a-Si3N4 with an areal density of 4.3 per nm² for NH2 and 4.3 per nm² for NH, tetrakis(dimethylamido)molybdenum adsorbed on a full inhibitor layer of acetic acid (bound by AcOH + NH2* → C2H3O2* + NH3; 4.3 per nm²), less one molecule per cell,, 1.16 nm² supercell
functional: rev-vdW-DF2//r2SCAN+rVV10
remark: not checked against measurements; one patch of a glass that a learned potential made; the slab has a lower form
non-dissociative adsorption energy (negative if bound): -0.67 eV

production of NH2⁻ plus TaO(NH2) by dissociative attachment of a free electron to vapor-phase TaO(NH2)2
functional: r2SCAN-D4//ωB97X-D3(BJ)
remark: not checked against measurements
thermochemical onset at 0 K: 4.11 eV

SiHCl3 adsorbed on Mo/Si-terminated tetragonal MoSi2(110)
functional: r2SCAN+rVV10//rev-vdW-DF2
remark: the same calculation in rev-vdW-DF2 missed its lab check
adsorption energy, with more negative values meaning stronger binding: -1.82 eV
E_form (ref. HCl(g), SiH4(g), H2(g)): -4.36 eV

polar orthorhombic (Pca21) ZrO2 with Ge on 6.25% of the cation sites, with the dopants filling adjacent cation planes in turn, normal to the polar phase's b axis, stress-free, Zr30Ge2O64 cell, lowest unconstrained path found for polarization reversal in 32 formula units
functional: DFT-LDA
remark: not checked against measurements; the path passes a structure below both polar states
polarisation switching barrier: 1.0 meV per formula unit

In-Ga-Zn oxide (amorphous, 1:3:2 metal atomic ratio), O atom (bonded to 1 In, 1 Ga and 2 Zn; 2.59 Å from the defect) at an O vacancy holding one H (charge +1; as H on metal; the missing O was bonded to 1 Ga and 3 Zn; nearest metals Ga at 1.7 Å, Zn at 2.1 Å, Zn at 2.1 Å, Zn at 2.3 Å and Ga at 3.0 Å)
functional: DFT (r2SCAN)
remark: not checked against measurements; a learned potential made the glass; without the cell's charged background, about 0.2 eV higher per unit of positive charge; with the core hole its sign may differ
O 1s XPS binding energy shift (initial-state approximation) referenced to the mean of all O sites in the defect-free film: 0.08 eV
O 1s binding energy shift without final-state effects, relative to the same atom in the absence of the defect: 0.22 eV

clean W(110), reaction MoCl5 → MoCl4* + Cl* at a full inhibitor layer of 1,3-diisopropylimidazol-2-ylidene (bound by IiPr → C9H15N2* + ½ H2; 1.3 per nm²), less one molecule per cell,, 1.48 nm² periodic slab, gas held at 10 Pa
functional: transition-state theory on r2SCAN+rVV10
remark: not checked against measurements; from a constrained structure, not a true saddle; with estimated vibrations
log₁₀ of the net reaction rate per surface site (s⁻¹) at 250 °C, side reactions ignored: 4.1
log₁₀ of the net reaction rate per surface site (s⁻¹) at 400 °C, side reactions ignored: 4.1
log₁₀ of the net reaction rate per surface site (s⁻¹) at 550 °C, side reactions ignored: 4.0

amorphous SiO2 with a surface OH density of 4.1 nm⁻², band of the antisymmetric Si-O stretch of O bonded to two Si (one mode per cell) at the reacting site after the step O-H* + Si(nPr)(OMe)3 → O-Si(nPr)(OMe)2* + MeOH, cell area 1.5 nm²
functional: DFT (PBEsol)
remark: not checked against measurements; one small patch, and a learned potential made the glass; the product may have lower forms; rough, from few k-points
in-plane IR intensity per cell (x + y): 98 km/mol

4H-SiC, Pt_Si defect, 4H phase, h site of the Si sublattice, -1 charge state, spin moment 3 μB
functional: hybrid DFT (HSE06)
remark: its small supercell probably lowers the symmetry; from a small supercell, whose images affect the defect strongly
platinum–carbon distance for the 3 closest carbon neighbors: 2.06 Å
Pt–C stretching force constant for the 3 nearest C neighbors: 9.6 eV/Å²
Pt–C distance (4th nearest C atom): 2.08 Å
k_stretch(Pt–C) for the 4th nearest C: 9.1 eV/Å²

silicon (100)-(2×1) with a single hydrogen on each dimer atom, etch step (*Si)2(*SiH)SiH + H2(g) → (*Si)(*SiH)SiH2 + *SiH (H2 breaking the Si-Si back bond), 1.18 nm² surface cell
functional: ωB97M-V//r2SCAN+rVV10
remark: r2SCAN+rVV10 missed its lab check on barriers
activation energy Ea, referenced to the adsorbed state: 2.88 eV
saddle-point energy relative to the separated reactants: 2.80 eV
reverse activation energy: 2.36 eV
maximum energy climb along the reaction path, from any state to a later one: 2.88 eV

formation of SiH2* and H* from adsorbed SiH3 on (010)-oriented ScSi with Sc/Si surface termination (Miller indices for c < a < b)
functional: harmonic transition-state theory on RPBE//rev-vdW-DF2
200 °C forward rate constant, log10(k/s⁻¹): 8.7
300 °C forward rate constant, log10(k/s⁻¹): 9.3
400 °C forward rate constant, log10(k/s⁻¹): 9.7

gas-phase dissociation MeCpH → C5H5 (SMILES [C]1=CC=CC1) + CH3, parent molecule: 1-methylcyclopentadiene
functional: PBE0-D3(BJ)//ωB97X-D3(BJ)
remark: not checked against measurements
BDE at 0 K: 4.54 eV

EtOH adsorbed on bare amorphous InGaZnO4, molecular adsorbate, areal density 0.86 nm⁻²
functional: ωB97M-V//r2SCAN+rVV10
remark: not checked against measurements; one small patch, and a learned potential made the glass
Ead (negative values indicate attraction to the surface): -1.68 eV